ScYS3 (scandium yttrium sulfide) in R3c, rhombohedral | PBEsol | CBM effective mass 1.04 m_0
Bi4O2S2TeSe in Cm, monoclinic | PBEsol | CBM effective mass 0.24 m_0